DFT results

* Ce2BiO2 (cerium bismuth oxide) (I4/mmm, tetragonal), (101) slab, 3.8 Å thick film: PBEsol surface energy σ 0.9 J/m2
* Be2Mn intermetallic (P63/mmc, hexagonal), (10-10) slab, 7.1 Å thick film: PBEsol (remark: doubtful) workfunction 4.8 eV
* Ga2NP (11-20) (P3m1, trigonal), 3.6 Å thick film: PBE mean nearest-neighbour (NN) spacing 1.960 angstrom, extent of the slab's atomic coordinates along the surface normal 2.736 angstrom, shortest interatomic contact 1.843 angstrom
* CuPt-type In0.5Ga0.5P (11-20), 4.0 Å thick film: HSE06@PBE calculated energy gap 2.5 eV [lab value: bulk In0.5Ga0.5P (R3m): band gap 1.8 eV (spontaneously ordered sample, approximate value)]